RhPt4Al5 (P4/m), (101) surface, 8.5 Å film / r2SCAN+SOC / N(E) within ~0.2 eV of EF 0.347 states/eV per atom
(1 1 0)-oriented tetragonal Fr5HF4 surface (#87), 13.7 Å film / GGA-PBEsol / surface formation energy 0.18 J/m²
trigonal Mo3TaS3Se5 (#156), neutral copper at an interstitial site (Cu_{i}), 36-atom cell / DFT-LDA / N(E) within ~0.4 eV of EF 0.216 states/eV per atom
RhFe5, (100) slab, about 13 Å thick, with Ni for the outermost Fe / r²SCAN / total magnetic moment per atom 2.05 μB/atom
hexagonal Pd3Ca2Sb (#194), tin incorporated on the antimony sublattice (Sn_{Sb}), 1 in 6 / r2SCAN+SOC (remark: doubtful: it includes the strain energy of another functional's geometry) / substitution energy 0.36 eV
monoclinic Pd7MgSb2As2 (#12) / PET-MAD-S 1.6 (machine-learned potential) (remark: without LO-TO splitting) / maximum zone-center phonon frequency (no LO-TO splitting) 273 1/cm
monoclinic ZnCdMg2Te4 (#8) / GGA-PBEsol / isotropic aggregate VP 3.513 km/s / transverse sound velocity vt of the polycrystalline aggregate 1.705 km/s / Debye temperature ΘD from the average sound velocity 179.3 K
tetragonal Ni9TiSi2 (#123), neutral nickel vacancy defect (Vac_{Ni}) (site 2 of 4), 48-atom cell, from the pure elements / MACE-MPA-0 (machine-learned potential) / formation energy 1.33 eV